Calculated properties

reaction Cu(hfac)(cod)* → Cu(cod)* + hfac* on Al-terminated θ-CuAl2(001) precovered with 3.8 CH3 per nm², 1.83 nm² cell, cod: 1,5-cyclooctadiene, hfac: hexafluoroacetylacetonate / rev-vdW-DF2 (remark: the surface itself rearranges; the search may have missed a lower arrangement of the layer) / Cu-O bond length in the transition state (breaking bond): 2.94 angstrom / ν_imag of the transition state (magnitude, slab frozen): 20 1/cm / net Bader charge on the adsorbate in the activated complex: -2.73 e / zero-point energy contribution to the forward activation barrier: -0.01 eV
an As vacancy near the interface of HfO2 on Ga-terminated GaAs(001), 7.6 Å into the GaAs from interface 1, the upper cation-terminated (001) face of GaAs against HfO2, at a site bonded to 4 Ga / TASK (remark: one site in one model; the defect moves or rebonds away from this site; the same calculation in HSE06 missed its lab check) / -1/-3 trap level above the GaAs valence band edge: 1.12 eV
H scission step BHOC(CH₃)(CHC(CH₃)(O))* → BOC(CH₃)(CHC(CH₃)(O))* + H* on the (111) facet of Mo / r2SCAN+rVV10//rev-vdW-DF2 (remark: the same calculation in rev-vdW-DF2 missed its lab check) / activation energy from the adsorbed reactant: 0.21 eV
a C dangling bond (backed by three Si, a C adatom over a second-layer C) near the interface of SiO2 on the polar faces of 4H-SiC, 0.5 Å into the amorphous SiO2 from interface 1, the Si face, (0001), of 4H-SiC against SiO2, total charge 0, reaction: C• + HF → C-F + H / HISS (remark: one path at one site in one model; the released atom ends up bonded, not free; an end point may not be fully relaxed; the path dips below its start; not checked against measurements) / energy difference between final and initial states, E_f − Ei: -0.58 eV
non-polar orthorhombic (Pbcn) HfO2 with Ca on 3.12% of the cation sites and Mo on 3.12% of the cation sites, stress-free, one quasi-random Hf30CaMoO64 cell / r2SCAN+rVV10 (remark: not checked against measurements) / pseudocubic lattice parameter, shortest axis: 4.907 angstrom / intermediate pseudo-cubic cell parameter: 5.205 angstrom / longest edge of the pseudocubic cell: 5.715 angstrom
amorphous multicomponent oxide with In, Ga and Zn cations in a mole ratio of 3:1:2, In atom (with a share of the trapped electrons; neighbours O at 2.06, 2.15 and 2.16 Å; nearest metal In at 2.87 Å; 1.28 Å from the defect) at an O vacancy with one H 4.0 Å away (charge -1; as H on metal; the missing O was bonded to 2 In and 2 Zn; the metals nearest to the vacant site are In at 1.3 Å, In at 1.7 Å, In at 2.8 Å, Zn at 3.8 Å and Ga at 3.8 Å) / LAK on r2SCAN geometries (remark: such values missed their lab check, which had only other elements; a learned potential made the glass; metals trap two of the electrons, and in HSE06 such forms are almost never as stable as charge +1) / C_Q (e²qQ/h) of ¹¹⁵In: 379 MHz / electric-field-gradient (EFG) asymmetry η: 0.57
amorphous multicomponent oxide with In, Ga and Zn cations in a mole ratio of 3:1:1, Zn atom (bonded to 6 O; 2.56 Å from the defect) at interstitial H (charge +1; as a hydroxyl; nearest metals In at 2.4 Å, Zn at 2.5 Å, Zn at 2.6 Å, In at 2.6 Å and In at 2.6 Å) / LAK on r2SCAN geometries (remark: such values missed their lab check; a learned potential made the glass) / ⁶⁷Zn quadrupolar coupling constant C_Q: -15.8 MHz
rutile GeO2 [P42/mnm], Os on Ge's site, charge 0, spin 1, about D2h symmetry, nucleus: O with 2 Ge at 1.86 to 1.89 Å and 1 Os at 1.97 Å, 1.97 Å from the atom with the most spin, mean of 4 alike / DFT-HSE06 / isotropic ¹⁷O hyperfine constant A_iso: -3.04 MHz / ¹⁷O anisotropic hfi parameter (A∥ − a)/2: -6.78 MHz / nuclear quadrupole coupling constant of ¹⁷O: 6.67 MHz / EFG asymmetry (Vxx − Vyy)/Vzz: 0.30 / site spin magnetisation (Voronoi-cell integration): 0.079 electrons / s-orbital spin population in the atom's PAW sphere: 0.001 electrons
SiH2Cl adsorbed on Si-terminated NbSi2(10-12) precovered with 16.9 Nb per nm², 1.53 nm² cell / r2SCAN+rVV10//rev-vdW-DF2 (remark: the same calculation in rev-vdW-DF2 missed its lab check on clean surfaces; the surface itself rearranges; the layer rearranges into a lower form than its reference; an adsorbed state may be short-lived; the layer is metastable) / formation energy w.r.t. SiH₄(g) + HCl(g) + H₂(g): -3.19 eV / adsorption energy difference from the bare surface (positive if weaker): -1.34 eV
wurtzite gallium nitride [#186], Mn(Ga)–Hᵢ complex, charge +1, spin 2, about Cs symmetry, nucleus: Ga with 4 N at 1.92 to 1.99 Å, 2.78 Å from the atom with the most spin / DD-PBE0 on HSE06 geometries (remark: the isotropic part lacks core polarization) / A_iso(⁶⁹Ga): 13.0 MHz / ⁶⁹Ga anisotropic hyperfine parameter b (A∥ = a + 2b): 1.02 MHz
silicon nitride [#159], α-Si₃N₄-type, shear system (0001)[11-20], remaining stresses relaxed to zero / DFT-r2SCAN (remark: the indices depend on the axes' setting, which may be turned 180° about c from the usual one) / modulus of rigidity at low strain: 136 GPa
amorphous GaZnO_x (Ga/Zn = 1/1), O atom (bonded to 2 Ga and 1 Zn; 3.46 Å from the defect) at an O vacancy (charge +2; the missing O was bonded to 2 Ga and 1 Zn; nearest metals Ga at 1.7 Å, Ga at 2.0 Å, Zn at 2.3 Å, Ga at 2.6 Å and Ga at 2.7 Å) / HSE06 on r2SCAN geometries (remark: such values missed their lab check; a learned potential made the glass) / C_Q(¹⁷O): -3.66 MHz
wurtzite GaN alloyed with Be and Hf at 16.7% and 16.7% of the cation sites, respectively, zero stress, one Ga₃₂Be₈Hf₈N₄₈ special quasirandom structure (SQS), single-domain / DFT-PBEsol (remark: not checked against measurements) / stiffness matrix element C11: 292 GPa / stiffness matrix element C12: 130 GPa / stiffness matrix element C13: 118 GPa / stiffness matrix element C33: 268 GPa / stiffness matrix element C44: 83 GPa
hydroxylated hexagonal La₂O₃(0001) surface with 10.0 OH/nm², band of the bend of OH bonded to two La and Mo (the lower in wavenumber of 2 such; one mode per cell) at the reacting site after the step O-H* + MoO2Cl2 → O-MoO2Cl* + HCl, 1.2 nm² surface cell / DFT-PBEsol (remark: such values missed their lab check in r2SCAN+rVV10; one of several forms of this termination; the product may have lower forms) / harmonic frequency ω: 855 1/cm
4H-SiC [P63mc], O on C's site next to a vacancy of C, on the hexagonal site of C and the quasi-cubic site of C, net spin 0 μB at charge +2 and 1 μB at charge +1 / DD-r2SCAN + one-dimensional multiphonon theory with HSE06 coupling (remark: such values missed their lab check badly, and real capture can be far faster) / hole trapping cross-section at 300 K, direct multiphonon mechanism, trap charge +1 before capture: 5.8e-20 cm²
amorphous multicomponent oxide with In, Ga and Zn cations in a mole ratio of 2:3:1, O atom (bonded to 2 Ga and 2 Zn; 2.81 Å from the defect) at an O vacancy with one H 5.5 Å away (charge +1; as H on metal; the missing O was bonded to 1 In and 2 Ga; the metals nearest to the vacant site are Ga at 1.8 Å, Ga at 2.1 Å, In at 2.3 Å, Ga at 2.8 Å and Ga at 3.3 Å) / DFT-r2SCAN (remark: such values missed their lab check; a learned potential made the glass) / C_Q(¹⁷O): 2.71 MHz / electric-field-gradient (EFG) asymmetry η: 0.77